First-principles data

At the MACE-MPA-0 (machine-learned potential) level, ScYSb (P4/nmm) shows a lowest ω_opt(Γ) (< 0 if imaginary) of 73.90 cm⁻¹.
According to DFT (PBEsol), L21 InCu2Gd has a lowest ω_opt(Γ) (< 0 if imaginary) of 103.7 cm⁻¹.
At the r2SCAN meta-GGA level, LaInF6 (Fm-3m) (+2% biaxial strain in the (001) plane, other dimensions held) shows a lowest ω_opt(Γ) (< 0 if imaginary) of 56.57 cm⁻¹, an average ε∞ of 1.949, a direction-averaged n(0) of 1.396 and a ne − no of 0.000.
According to HSE03+SOC, Hf2BiNaO6 (R3) has a lowest ω_opt(Γ) (< 0 if imaginary) of 88.39 cm⁻¹.
At the r²SCAN+D3(BJ) level, MgK2H3F (Immm) ((001) in-plane biaxial strain of +1%) shows a lowest ω_opt(Γ) (< 0 if imaginary) of 114.7 cm⁻¹, an average ε∞ of 2.625 and a direction-averaged n(0) of 1.620.
According to MACE-MPA-0+D3(BJ) (machine-learned potential), AuK4RbAs2 (R-3m) has a lowest ω_opt(Γ) (< 0 if imaginary) of 42.20 cm⁻¹.
According to rVV10, GeBi2S4 (R-3m) has a lowest ω_opt(Γ) (< 0 if imaginary) of -44.62 cm⁻¹.
At the PET-OMat-S (machine-learned potential) level, Lu6In3PN2 (C2/m) shows a lowest ω_opt(Γ) (< 0 if imaginary) of 61.48 cm⁻¹.
At the DFT (PBEsol) level, SnZnSb2 (I-42d) shows a lowest ω_opt(Γ) (< 0 if imaginary) of 43.25 cm⁻¹.
At the DFT (PBEsol) level, HgMgO2 (Pmmn) shows a lowest ω_opt(Γ) (< 0 if imaginary) of 44.73 cm⁻¹.
According to DFT (PBEsol), CoAuTa (P63/mmc) has a lowest ω_opt(Γ) (< 0 if imaginary) of -59.30 cm⁻¹.
According to PET-MAD-S 1.6 (machine-learned potential), PbZn3TeSe3 (Pm) has a lowest ω_opt(Γ) (< 0 if imaginary) of 38.74 cm⁻¹.